PBEsol gives TaNbRu2 in P4mm (at 8 GPa) a lattice parameter along the a axis of 2.999 angstrom, a cell length c of 26.86 angstrom, a ρ_calc of 13.08 g/cc, an average nearest-neighbour interatomic distance of 2.668 angstrom, a d_min(Ta–first shell) of 2.625 angstrom and a longest center-to-vertex distance in the Ta coordination polyhedron of 3.363 angstrom. MACE-MPA-0+D3(BJ) (machine-learned potential) predicts that ordered Hg0.5Zn0.5S in P63mc, #186 has a lowest optical-branch frequency at the BZ center (negative for an imaginary mode) of 26.65 1/cm. PBE+U gives CoMnSbO6 in P42nm, #102 an E_form of -1.67 eV atom⁻¹. HSE06 gives CsKTeCl6 in F-43m a calculated minimum direct band gap of 3.704 eV.